Calculated properties

Calculations on CuPN₂(110) [I4̄2d] with an Au(111) [Fm3̄m] overlayer with r2SCAN+rVV10 yield a shortest distance across of 2.28 Å and an interface dipole of -0.0268 eV. Calculations on P21/m MoTe2(001) on P63/mmc K3Sb(0001) with r2SCAN+rVV10 yield a shortest distance across of 3.48 Å and an interface dipole of 2.33 eV. Calculations on K₂Te(110) [Fm3̄m] with a CuAl(001) [C2/m] overlayer, fit 2 with r2SCAN+rVV10 yield a shortest distance across of 2.62 Å and an interface dipole of 1.65 eV. Calculations on Al₂O₃(0001) [R3̄c] with a Fe(111) [Im3̄m] overlayer with r2SCAN+rVV10 yield a shortest distance across of 2.14 Å and an interface dipole of 1.02 eV. With r2SCAN+rVV10, we obtain for Cmcm ZrSi2(010) on Pnma CaMnO3(010) a shortest distance across of 2.13 Å and an interface dipole of -1.95 eV. With r2SCAN+rVV10, we obtain for MgO(100) [Fm3̄m] with a Ta₂C(011̄1) [P3̄m1] overlayer a shortest distance across of 2.16 Å and an interface dipole of 1.89 eV. With r2SCAN+rVV10, we obtain for I4/m Ti5Se4(110) on Fm-3m NaCl(100) a shortest distance across of 2.87 Å and an interface dipole of 0.933 eV. Calculations on Mg₂Si(111) [Fm3̄m] with a Si(111) [Fd3̄m] overlayer with r2SCAN+rVV10 yield a shortest distance across of 2.52 Å. Calculations on P-3m1 PdTe2(0001) on P-3m1 MgI2(0001) with r2SCAN+rVV10 yield a shortest distance across of 4.07 Å and an interface dipole of 0.387 eV. Calculations on Fm-3m TaN(100) on P63/mmc LiO(10-12) with r2SCAN+rVV10 yield a shortest distance across of 1.78 Å and an interface dipole of -1.50 eV. Calculations on AlSb(110) [F4̄3m] with a HfW₂(110) [Fd3̄m] overlayer with r2SCAN+rVV10 yield a shortest distance across of 2.65 Å and an interface dipole of -0.0496 eV. With r2SCAN+rVV10, we obtain for LaAlO₃(112̄0) [R3̄c] with a Ti(101̄1) [P6₃/mmc] overlayer a shortest distance across of 2.05 Å and an interface dipole of 0.867 eV.